Calculated properties

α-CdO<sub>4</sub>S by PBEsol → elastic Debye temperature θ<sub>D</sub> 342.0 K